First-principles data

crystal  space group  system  method  result
K2NiF4-type ZrBa2O4  -  [001] axis strained uniaxially by +3%  hybrid DFT (HSE06)  calculated minimum direct band gap 4.944 eV; median energy of optical transitions 10.23 eV; ΔE vs. the undeformed cell 6.537 meV/atom; uniaxial stress (+ tensile, − compressive) 4.177 GPa
SnHfZrS6  P3m1  -  r2SCAN+rVV10  calculated minimum direct band gap 1.933 eV
corundum-type Ta2Mg4O9  P-3c1  under 3 GPa  hybrid DFT (HSE06)  calculated minimum direct band gap 5.981 eV
InAlAgLiS4  I-4  shear strain of +2.25% between the [001] and [100] directions  evGW0@r2SCAN  calculated minimum direct band gap 3.494 eV